A (100)-oriented surface of Sr9Cu2Zn4O14 in C2/m (top layer O, then SrO2, from the bulk band edges) was studied in HSE, where its ionization energy equals 4.51 eV.